Computed values

dolomite (CaMgC2O6); vdW-DF-cx; bulk modulus: 92 GPa [expt.: bulk modulus = 94.3 GPa (dolomite, 298 K)]
hexagonal Bi2Ge3O9 (P6_3/m, no. 176); optB86b-vdW; isotropic shear modulus: 31.8 GPa; isotropic Young's modulus: 79.4 GPa; isotropic Poisson's ratio: 0.249; elastic constant C11: 107 GPa; elastic constant C12: 21.6 GPa; elastic constant C13: 34.2 GPa